Simulation summary

PBE0-D3(BJ)//ωB97X-D3(BJ) gives the gas-phase dissociative electron attachment e⁻ + SiCl2I → SiClI + Cl⁻ (remark: not checked against measurements) a 0 K thermochemical limit for the reaction of -0.47 eV.

r2SCAN+rVV10 predicts that the reaction Al(CH3)3(g) → Al(CH3)2* + CH3* (dissociative adsorption; Al(CH3)2 goes to the C atom and CH3 to the Si atom) at two bonded surface atoms (bare Si and bare C) on 4H-SiC(11-20), otherwise H-terminated (1.07 nm² cell) has a r(Al-C), bond formed, in the product geometry of 2.04 Å and a r(C-Si), bond formed, in the product geometry of 1.89 Å.

transition-state theory on rev-vdW-DF2 on r2SCAN+rVV10 geometries gives one Ar atom in SiO2 in the amorphous state (remark: not checked against measurements; a learned potential made the glass; uncertain by an order of magnitude or more) a log10 of the permeability coefficient in mol/(m·s·Pa) at infinite dilution and 25 °C, median over 5 simulation cells of -35.5, a log10 of the permeability coefficient in mol/(m·s·Pa) at infinite dilution and 200 °C, median over 5 simulation cells of -27.6, a log10 of the permeability coefficient in mol/(m·s·Pa) at infinite dilution and 400 °C, median over 5 simulation cells of -23.6 and a log10 of the permeability coefficient in mol/(m·s·Pa) at infinite dilution and 900 °C, median over 5 simulation cells of -19.6.

r2SCAN+rVV10 predicts that P42/nmc-phase Hf0.5Zr0.5O2 whose cation sites are 6.25% Ca and whose O sites are 3.12% vacant, the vacancies compensating the dopant (stress-free, one quasi-random Hf15Zr15Ca2O62 cell) (remark: the tetragonal cell is distorted, and is tetragonal only on average) has a mean Bader net atomic charge on calcium of 1.60 e, a mean Bader net atomic charge on hafnium of 2.73 e, a mean Bader net atomic charge on zirconium of 2.69 e and a mean Bader net atomic charge on oxygen of -1.36 e.

rev-vdW-DF2 with spin-orbit coupling gives a 4-layer stack of H-MoTe2 in AbA BcB CaC AbA stacking (sites lettered from the bottom, anions in capitals) (remark: not checked against measurements) an atom-averaged electrostatic potential of layer 2 minus that of layer 1 (counting from the bottom) of -49.5 mV, an atom-averaged electrostatic potential of layer 3 minus that of layer 2 (counting from the bottom) of -59.6 mV and an atom-averaged electrostatic potential of layer 4 minus that of layer 3 (counting from the bottom) of -65.7 mV.

TASK gives H interstitial near the Si(001) interface with HfO2 (3.7 Å into the Si from interface 1, the upper (001) face of Si against HfO2, bonded to 2 Si at charge +1, bonded to 1 Si at charge -1) (remark: one site in one model; its depth differs with its charge; the same calculation in HSE06 missed its lab check) an effective correlation energy U_eff at charge state 0 of 0.08 eV.

HSE06 on r2SCAN geometries gives an O atom (bonded to 2 Ga and 2 Zn; 3.54 Å from the defect) at interstitial H (charge +1; as a hydroxyl; nearest metals Ga at 2.4 Å, Ga at 2.5 Å, Ga at 2.5 Å, Zn at 2.6 Å and Zn at 2.7 Å) in amorphous GaZnO_x (Ga/Zn = 1/1) (remark: such values missed their lab check; a learned potential made the glass) a C_Q (e²qQ/h) of ¹⁷O of -3.32 MHz.

harmonic transition-state theory on rev-vdW-DF2 predicts that the reaction Al(CH3CH(CH2)CH3)(Cp)* → Al(CH3CH(CH2)CH3)* + (Cp)* on Al/Co-terminated CoAl(110) (remark: this method missed its lab check on barriers; the program warned about an electronic state) has a log10(k_1/s⁻¹), forward step, T = 200 °C of 8.8, a log10(k_1/s⁻¹), forward step, T = 300 °C of 9.6 and a log10(k_1/s⁻¹), forward step, T = 400 °C of 10.2.

PBEsol on HSE06 geometries gives Zn on Si's site next to a vacancy of Si in diamond cubic Si [Fd-3m] (charge -1, spin 1/2, about Cs symmetry, nucleus: Si with 3 Si at 2.35 to 2.39 Å and 1 Zn at 2.73 Å, 5.51 Å from the atom with the most spin) an integrated spin magnetization in the atom's Voronoi volume of 0.121 electrons.

DFT (r2SCAN) predicts that a complex of a substitutional aluminum dopant and a substitutional nitrogen dopant in Ge (germanium) (at the measured lattice, charge -2) (remark: such values missed their lab check; one k-point can split like atoms by about 0.3 eV) has an initial-state E_B(defective) − E_B(pristine) for Ge 2p, averaged over 2 atoms 4.0 Å from the defect center of -0.23 eV, an initial-state Ge 2p core-level binding energy shift relative to the pristine crystal, averaged over 2 atoms at 4.6 Å from the defect center (lower value of 2 inequivalent site types at that distance) of -0.65 eV, a Ge 2p BE(defective) − BE(pristine), initial state only, 2-atom mean for the higher-valued of 2 kinds of site at 4.6 Å from the defect centre of -0.51 eV and an initial-state E_B(defective) − E_B(pristine) for Ge 2p, averaged over 2 atoms 4.7 Å from the defect center of -0.22 eV.

RPBE//r2SCAN+rVV10 gives the reaction Hf* + 4 F* + pyridine(g) → Hf vacancy + HfF4(py)(g) (py = pyridine) at a top Hf atom (originally bonded to 5 F and 1 O) on amorphous HfO2 surface with an F coverage of 6.7 nm⁻² (1.19 nm² cell) (remark: not checked against measurements; one patch of a glass that a learned potential made; the surface is metastable, as it has a lower form) an overall reaction energy per removed atom of 0.83 eV.

harmonic transition-state theory on r2SCAN+rVV10//rev-vdW-DF2 predicts that the elementary step BH3* + F* → BH2* + HF* on Ru(0001) (remark: the same calculation in rev-vdW-DF2 missed its lab check on barriers) has a log₁₀(k_1/s⁻¹), forward step, per site with θ = 1 for each adsorbed reactant, T = 200 °C of 1.1, a log₁₀(k_1/s⁻¹), forward step, per site with θ = 1 for each adsorbed reactant, T = 300 °C of 3.2, a log₁₀(k_1/s⁻¹), forward step, per site with θ = 1 for each adsorbed reactant, T = 400 °C of 4.7 and a log10(k_rev/s⁻¹) at 300 °C, per site at unit coverages of 10.5.

DFT (r2SCAN) predicts that an O atom (bonded to 3 In and 1 Ga at 1.82 to 2.56 Å) in amorphous InGaZnO4 quenched at 270 K/ps (defect-free, quenched sample 3) (remark: such values missed their lab check; a learned potential made the glass) has a C_Q (e²qQ/h) of ¹⁷O of -4.64 MHz and an electric field gradient asymmetry parameter of 0.66.

HSE06 ΔSCF on r2SCAN+rVV10 geometries gives a surface As atom (bonded to 3 Ga, and to Mo of the adsorbate; 0.3 Å below the adsorbate-free surface's top heavy atom) beside intact adsorbed MoO2Cl2 on GaAs(110) (clean surface) (coverage 0.74 per nm²) (remark: its lab check passed, but had no case like this; its calibration, in a metal, may not carry over) an As 3d5/2 BE (vs. E_vac of the adsorbate-free surface, one-point calibration to experiment) of 46.09 eV.

RPBE//r2SCAN+rVV10 gives the reaction N-Zr(C5H5)(NMe2)2* + NH3 → N-Zr(C5H5)(NH2)(NMe2)* + HNMe2 (co-reactant's ligand exchange; following N-H* + ZrCp(NMe2)3 → N-Zr(C5H5)(NMe2)2* + HNMe2; the grafted Zr is bonded to one NH of the surface) on beta-Si3N4 (0001) surface, 6.0 NH2/nm² + 6.0 NH/nm² (1.50 nm² cell) (remark: not checked against measurements) a pre-reaction adsorption energy, negative when bound of 0.30 eV, a reaction energy after desorption of the gaseous product, relative to the separated reactants of -0.26 eV, an E_rxn at the most stable site found (separated products vs. separated reactants) of -0.53 eV, a reaction energy from separated reactants to adsorbed products, before desorption of 0.62 eV and an energy needed to release the adsorbed product into the gas phase of -0.88 eV.

ωB97M-V//ωB97X-D3(BJ) gives the gas-phase dissociative ionization e⁻ + TiF4(PMe3) → TiF4⁺ + PMe3 + 2 e⁻ (remark: not checked against measurements) a 0 K thermochemical limit for the reaction of 15.02 eV.